Calculated properties

r²SCAN+rVV10 predicts that GaAl$_7$Te$_{12}$ in Pm, #6 has a theoretical Kane energy of the transition across the least direct gap of 0.07 eV.